Calculated properties

| Crystal | Symmetry | Theory | Result |
|---|---|---|---|
| AuReO₄ (gold rhenium oxide) | Cmcm | r²SCAN | mean longitudinal optical phonon energy ħω_LO 54 meV; electronic dielectric constant used for the polaron calculation 3.99; total (electronic + ionic) dielectric constant used for polaron modeling 4.9 |
| LiCaN (lithium calcium nitride) | P4₂/mmc | r²SCAN | mean longitudinal optical phonon energy ħω_LO 60 meV |
| KScO₂ (potassium scandium oxide) | R3̄m | r²SCAN | mean longitudinal optical phonon energy ħω_LO 71 meV; electronic dielectric constant used for the polaron calculation 3.60; total (electronic + ionic) dielectric constant used for polaron modeling 15.5 |